Computed values

We ran r2SCAN on Al₄Ag₈Sc in I4/mmm and found that its interband part of Im ε(ω) at a photon energy of 3 eV is 15 and its interband part of Im ε(ω) at a photon energy of 5 eV is 4.4.